According to r²SCAN, Y₄Pd₂InGe₄ in C2/m, monoclinic has a volume of 20.8 Å³/atom.